Simulation summary

Within HSEsol, MoW2O8 (space group Amm2) is found to have a DOS near E_F (about ±0.4 eV) of 0.149 states/eV per atom.
Within MS-PBEl, Zn substituting for Sn in IrSn (space group P-3m1) (1 in 18) is found to have a DOS near E_F (about ±0.4 eV) of 0.470 states/eV per atom.
Within DFT-LDA, Al substituting for Co in Cr2Co (space group I4/mmm) (1 in 9) is found to have a DOS near E_F (about ±0.4 eV) of 1.034 states/eV per atom.
Mg3 Zr2 (space group R-3m) was studied in GGA-PBEsol, where its DOS near E_F (about ±0.4 eV) equals 0.802 states/eV per atom, its elastic tensor component C11 equals 93.26 GPa, its elastic tensor component C12 equals 31.55 GPa, its elastic tensor component C13 equals 28.43 GPa, its elastic tensor component C33 equals 116.0 GPa and its elastic tensor component C44 equals 17.68 GPa.
Within r²SCAN, Mn replacing Nb (Mn_{Nb}) in β-niobium subcarbide (1 in every 18 substituted) is found to have a DOS near E_F (about ±0.4 eV) of 0.449 states/eV per atom, a spin polarization around the Fermi energy of 2.92 %, a total spin magnetic moment of the cell of 1.79 Bohr magnetons and a maximum local spin moment of 2.872 Bohr magnetons.
Zr replacing Y (Zr_{Y}) in Ir2 Mg3 Y3 Zn1 (space group P31m) (1 in every 9 substituted) was studied in vdW-DF-cx, where its DOS near E_F (about ±0.4 eV) equals 0.656 states/eV per atom.
Within BEEF-vdW, Bi replacing Sb (Bi_{Sb}) (9-fold site) in Pd2 Sb1 (space group Cc) (1 in every 12 substituted) is found to have a DOS near E_F (about ±0.4 eV) of 0.318 states/eV per atom.
Ni replacing Pd (Ni_{Pd}) in Pd2 Ta1 (space group Immm) (1 in every 18 substituted) was studied in optPBE-vdW, where its DOS near E_F (about ±0.4 eV) equals 0.595 states/eV per atom.
Within rev-vdW-DF2, As replacing Se (As_{Se}) in Hf1 Se1 Te1 (space group C2/m) (1 in every 12 substituted) is found to have a DOS near E_F (about ±0.4 eV) of 0.176 states/eV per atom.
Within r2SCAN+D3(BJ), neutral antisite S on the Se sublattice (S_{Se}) (next to 3 Mo) in Mo3 Nb1 S4 Se4 (space group P-6m2) (36-atom supercell) is found to have a DOS near E_F (about ±0.4 eV) of 0.208 states/eV per atom.
Cd1 Mn3 Sc2 Zn3 (space group Cm) was studied in r²SCAN, where its DOS near E_F (about ±0.4 eV) equals 0.606 states/eV per atom.
C4 Nb1 Ti2 W1 (space group C2/m) was studied in SOGGA, where its DOS near E_F (about ±0.4 eV) equals 0.348 states/eV per atom.
A neutral Cu vacancy (V_{Cu}) (next to 3 Ag and 9 Cu) in Ag3 Al3 Cu2 (space group P3m1) (32-atom supercell) was studied in r²SCAN, where its DOS near E_F (about ±0.4 eV) equals 0.278 states/eV per atom.
Within GGA-PBEsol, neutral O in an interstitial position (O_{i}) in Cs1 F6 Hg1 Na1 (space group P312) (27-atom supercell) is found to have a DOS near E_F (about ±0.4 eV) of 0.411 states/eV per atom.
A neutral Y vacancy (V_{Y}) in Mg9 Sr1 Y2 (space group R-3m) (48-atom supercell) was studied in r²SCAN, where its DOS near E_F (about ±0.4 eV) equals 0.733 states/eV per atom.
Within AM05, a neutral Co vacancy (V_{Co}) (site 1 of 4) in Co4 Ni1 Si9 W1 (space group R3m) (45-atom supercell) is found to have a DOS near E_F (about ±0.4 eV) of 0.336 states/eV per atom.